First-principles data

methylated amorphous SiO2 (a model of SiOCH), with 2.8 Si-CH3 and 1.4 OH per nm², AsH3 adsorbed, 1.45 nm² cell by transition-state theory on r2SCAN+rVV10 (remark: not checked against measurements; one patch of a glass that a learned potential made; the slab may have a lower form) -> Arrhenius desorption activation energy of the intact molecule at 250 °C 0.26 eV, log10(A_des / s⁻¹) for molecular desorption at 250 °C 14.3, log10[k_des,mol (s⁻¹)] at 150 °C 11.3, log10[k_des,mol (s⁻¹)] at 250 °C 11.9, log10[k_des,mol (s⁻¹)] at 350 °C 12.2, log10[k_des,mol (s⁻¹)] at 450 °C 12.5
amorphous Si3N4 with 4.3×10¹⁴ cm⁻² NH2 and 4.3×10¹⁴ cm⁻² NH, methanethiol adsorbed, slab cell with a surface area of 1.16 nm² by transition-state theory on ωB97M-V//r2SCAN+rVV10 (remark: not checked against measurements; one patch of a glass that a learned potential made; the slab has a lower form) -> Arrhenius desorption activation energy of the intact molecule at 250 °C 0.47 eV, log10[k_des,mol (s⁻¹)] at 150 °C 10.3, log10[k_des,mol (s⁻¹)] at 250 °C 11.4, log10[k_des,mol (s⁻¹)] at 350 °C 12.1, log10[k_des,mol (s⁻¹)] at 450 °C 12.6